First-principles data

With r²SCAN, we obtain for the (010) surface of K5H3F2 in C2/m (3.8 Å film) a z$_{max}$ − z$_{min}$ of the slab's atomic positions of 2.395 Å and a smallest interatomic separation of 2.488 Å. With HSEsol+SOC, we obtain for the (100) surface of In2Ga3P5 in I-4m2 (5.9 Å film) a theoretical electronic band gap of 0.92 eV. In experiments on Ga0.6In0.4P (alloy, F-43m), the optical gap is 1.85 eV (continuous film 3-3.5 nm thick on GaP(111), made by In ion implantation and annealing, optical absorption edge extrapolation). Calculations on a S dopant on a Se site (S$_{Se}$) (next to 1 Bi and 5 Sb) in Bi$_2$Sb$_4$Se$_3$Te$_6$ in P1 (1 in 6) with LDA yield an energy of substitution of -0.11 eV. With r²SCAN, we obtain for a Sb dopant on a Zn site (Sb$_{Zn}$) (next to 3 S and 1 Te) in ordered ZnS$_{0.25}$Se$_{0.25}$Te$_{0.5}$ in R3m (1 in 16) an energy of substitution of 2.59 eV. Calculations on a Br dopant on a Se site (Br$_{Se}$) (site 3 of 4) in W$_2$RuSe$_4$ in P-1 (1 in 16) with MACE-MPA-0+D3(BJ) (machine-learned potential) yield an energy of substitution of 0.05 eV. Calculations on TiReMoS$_3$Se$_3$ in Cm with r²SCAN+rVV10 yield a D(E) averaged from about 0.4 eV below to about 0.4 eV above E$_F$ of 0.168 states/eV per atom. With r²SCAN+D3(BJ), we obtain for In3GaSe2S2 in Pm an electron effective mass m* of 0.17 m_0. With mBEEF, we obtain for the (010) surface of AgAlS$_2$ (silver aluminium sulfide) in Pna2$_1$ (11.8 Å film) an EA of 3.70 eV. Calculations on an O dopant on a C site (O$_{C}$) in β-Mn-type Mo$_3$Al$_2$C (1 in 4) with PBEsol yield a D(E) averaged from about 0.4 eV below to about 0.4 eV above E$_F$ of 0.682 states/eV per atom. With r²SCAN, we obtain for ordered In$_{0.7}$Ga$_{0.1}$Al$_{0.2}$P$_{0.8}$Sb$_{0.2}$ in Pm an average bond length from In to its 4 closest atoms of 2.612 Å and an average bond length from Ga to its 4 closest atoms of 2.432 Å. With r²SCAN, we obtain for CaPt$_4$Al$_6$ in P-6m2 a D(E) averaged from about 0.4 eV below to about 0.4 eV above E$_F$ of 0.349 states/eV per atom. Calculations on Ga6AlN7 in I-4m2 with HSE06 yield a theoretical maximum bandgap in the neighbourhood of the Fermi energy of 3.283 eV and a theoretical E$_{LUMO}$ − E$_{HOMO}$ of 3.283 eV.